First-principles data

BCl3 adsorption complex on clean Ta(110), molecular adsorbate, areal density 0.81 nm⁻² by rev-vdW-DF2 (remark: at best metastable, as a reacted form is lower in r2SCAN+rVV10) → shortest bond from adsorbate Cl to surface Ta 2.55 angstrom